Calculated properties

## gas-phase electron–SnHBr2 collision process yielding the SnBr2⁺ fragment ion, a neutral H atom and 2 free electrons
r2SCAN-D4//ωB97X-D3(BJ) results
remark: not checked against measurements
thermochemical threshold energy at 0 K: 10.54 eV

## reaction Ru(dmpd)* + O* → Ru* + CH3C(CH2)CHC(CH2)(CH3)O* on Ru(10-15), dmpd: 2,4-dimethylpentadienyl
optB88-vdW//rev-vdW-DF2 results
remark: the same calculation in rev-vdW-DF2 missed its lab check; a much lower path may exist; an earlier saddle may be higher
activation barrier from the separately adsorbed reactants: 2.22 eV

## a single Co adatom on Ta(110) with Sn in a quarter of its top layer
transition-state theory on r2SCAN+rVV10 results
remark: not checked against measurements; functionals disagree on its spin; the added element's arrangement is assumed; the prefactor is assumed, and may be tenfold off
rate per path of exchange with a surface atom (25 °C): 0.25 s⁻¹
rate per path of exchange with a surface atom (100 °C): 110 s⁻¹
rate per path of exchange with a surface atom (250 °C): 110000 s⁻¹
rate per path of exchange with a surface atom (400 °C): 4.8e+06 s⁻¹

## TaF5···HCl precursor complex on the gas-phase protolysis pathway to TaClF4 + HF, singlet state
ωB97M-V//ωB97X-D3(BJ) results
remark: not checked against measurements
enthalpy at 298 K relative to the separated reactants: -27.0 kJ/mol

## 2×1-reconstructed clean Ge(001), reaction SiH2Cl2(g) → SiHCl2* + H* (dissociative adsorption) at neighbouring atoms of two dimers in one row (bare Ge and bare Ge), surface cell area 2.56 nm²
RPBE//r2SCAN+rVV10 results
remark: r2SCAN+rVV10 missed its lab check on barriers
activation barrier (from the adsorbed state): 0.28 eV
transition-state energy (relative to the separated reactants): 0.68 eV
reverse barrier: 1.23 eV
overall barrier (largest rise from any state to a later one): 0.68 eV

## titanium disilicide (TiSi2) [Fddd], W-on-Ti substitution, rich conditions defined by equilibrium with the elemental solids or by vacancy formation energies falling to zero, other intermetallic or compound phases disregarded
RPBE on r2SCAN geometries results
remark: not checked against measurements
solution energy (Ti-rich, W from bulk W): 0.53 eV
solution energy (Si-rich, W from bulk W): -1.02 eV

## H atom transfer from adsorbed NH3 to the Al-terminated RuAl(100) surface, leaving NH2*
RPBE//rev-vdW-DF2 results
activation barrier from the adsorbed reactant: 1.11 eV
energy of the transition state relative to the gas-phase reactant: 0.54 eV

## interstitial H in non-crystalline In-Zn oxide of metal ratio In:Zn = 1:1, q = -1, d(H–Zn) = 1.77, 1.89 Å, d(H–In) = 2.03 Å, nearest H···O = 2.57 Å
r²SCAN results
remark: a learned potential made the glass; this method's wavenumbers just missed their lab check
highest harmonic wavenumber of H: 1422 cm-1
Bader charge of H: -0.50 e